Simulation summary

Compound, Symmetry, Theory, Bulk modulus [GPa], experiment
ScPdCuSn, "F4̄3m, no. 216", PBEsol, 128, -
CuGaS2, Cc, PET-OMAD-S (machine-learned potential), 83, "CuGaS2 (chalcopyrite, I-42d): bulk modulus = 94 GPa"
CdAlAsS, "R3m, no. 160", MACE-MPA-0+D3(BJ) (machine-learned potential), 66, -
Hg₆S₅Se, "C222, no. 21", PET-OMat-S+D3(BJ) (machine-learned potential), 54, -
Sc₄YAl₃N₈, "R3m, no. 160", PBEsol, 217, -
Mg₆HgO₇, "Immm, no. 71", PBEsol, 153, -
In₄SSe₅, "C2/m, no. 12", PET-MAD-S 1.6 (machine-learned potential), 44, -
Ni2AgGa2, P-3m1, HSE06, 121, -